First-principles data

Task: estimate the r2SCAN meta-GGA result for Ni1 Te6 Ti3 (R-3).
Answer: total DOS at the Fermi energy calculated with SOC 0.42 per eV per atom

Task: estimate the r2SCAN meta-GGA result for CeIr2B2 (Fddd).
Answer: total DOS at the Fermi energy calculated with SOC 0.58 per eV per atom

Q: What does r2SCAN meta-GGA give for Au3 Pd1 Zn1 (P-1)?
A: The total DOS at the Fermi energy calculated with SOC is 0.31 per eV per atom.

Task: estimate the r2SCAN meta-GGA result for Ge4 Ir3 La2 Sc1 (P-4m2).
Answer: total DOS at the Fermi energy calculated with SOC 0.58 per eV per atom

Task: estimate the r2SCAN meta-GGA result for Ga1 In6 Sn5 (Immm).
Answer: total DOS at the Fermi energy calculated with SOC 0.40 per eV per atom

Task: estimate the r2SCAN meta-GGA result for Co1 H4 Yb1 (Cmcm).
Answer: total DOS at the Fermi energy calculated with SOC 0.95 per eV per atom

Q: What does r2SCAN meta-GGA give for Au2 Pd1 Sr1 (R-3m)?
A: The total DOS at the Fermi energy calculated with SOC is 0.29 per eV per atom.

Q: What does r2SCAN meta-GGA give for Pd14 Pt1 Se1 (Amm2)?
A: The total DOS at the Fermi energy calculated with SOC is 1.38 per eV per atom.

Q: What does r2SCAN+rVV10 give for Mo2 Se2 Ta1 Te4 (R3m)?
A: The total DOS at the Fermi energy calculated with SOC is 0.25 per eV per atom.

Q: What does r2SCAN meta-GGA give for Al2 Mo1 W1 (P4mm)?
A: The total DOS at the Fermi energy calculated with SOC is 0.42 per eV per atom.

Q: What does r2SCAN+rVV10 give for NiMnTe4 (P2/m)?
A: The total DOS at the Fermi energy calculated with SOC is 0.44 per eV per atom.

Task: estimate the r2SCAN meta-GGA result for Pt2PdSb (P4/mmm).
Answer: total DOS at the Fermi energy calculated with SOC 0.87 per eV per atom

Q: What does r2SCAN+rVV10 give for Ba1 Bi1 Rh1 Sb1 (Cmcm)?
A: The total DOS at the Fermi energy calculated with SOC is 0.36 per eV per atom.

Task: estimate the r2SCAN meta-GGA result for Cu2 Ge4 Ta1 Zr1 (P4mm).
Answer: total DOS at the Fermi energy calculated with SOC 0.18 per eV per atom

Q: What does r2SCAN meta-GGA give for Ir3 Nb4 Rh1 (Pmmm)?
A: The total DOS at the Fermi energy calculated with SOC is 0.76 per eV per atom and the binding energy per atom relative to free atoms (SOC included) is 6.78 eV per atom.

Q: What does r2SCAN meta-GGA give for SrPtZnGe2 (I-4m2)?
A: The total DOS at the Fermi energy calculated with SOC is 0.34 per eV per atom.